## Ta2Co (No. 140), point defect Fe_Co, on 1 of 8 sublattice sites
HSE06 results
density of electronic states g(E) within roughly 0.4 eV on either side of the Fermi level: 0.647 states/eV per atom

## VW2Si6 (No. 139), point defect Nb_V, on 1 of 4 sublattice sites
r²SCAN results
density of electronic states g(E) within roughly 0.4 eV on either side of the Fermi level: 0.231 states/eV per atom

## tetragonal YSi2, point defect Lu_Y, on 1 of 10 sublattice sites
HSE06 results
density of electronic states g(E) within roughly 0.4 eV on either side of the Fermi level: 0.336 states/eV per atom

## Nb6Mo5Al (C2/m), neutral Nb vacancy (next to 1 Al, 7 Mo and 6 Nb), 24-atom cell
PBEsol results
density of electronic states g(E) within roughly 0.4 eV on either side of the Fermi level: 0.785 states/eV per atom